DFT results

Within r2SCAN, the (11-20) surface plane of CsMnVCl6 in P312, no. 149 (d_slab = 9.5 Å) is found to have a magnetic moment of 0.8 μB per atom. The (001) surface plane of GdNbO4 (gadolinium orthoniobate) in P2/c, no. 13 (d_slab = 10.6 Å) was studied in r2SCAN, where its magnetic moment equals 1.2 μB per atom. The (100) surface of V3Co7 in C2/m (12.4 Å film) was studied in PBEsol (remark: doubtful), where its magnetic moment equals 0.2 μB per atom. A (110) film of Fe2Ge (about 11 Å thick, with Mn for the outermost Fe) was studied in PBEsol, where its magnetic moment equals 1.3 μB per atom.